Li2CoGa8 (P4/mmm) by r²SCAN → bulk modulus 70 GPa
C1 O5 Ti4 (C2/m) by r²SCAN+rVV10 → bulk modulus 153 GPa